| Compound | Space group | Case | Functional | Length of lattice vector a [angstrom] | Cell length b [angstrom] | Unit-cell edge length c [angstrom] | ρ_calc [g cm⁻³] | Mean nearest-neighbour distance [angstrom] | Shortest bond length from S to its first coordination sphere [angstrom] |
|---|---|---|---|---|---|---|---|---|---|
| monoclinic HfPtS₂Te₂ | Pm, No. 6 | -2% (001) biaxial strain | rev-vdW-DF2 | 6.065 | 3.685 | 6.334 | 8.128 | 2.544 | 2.462 |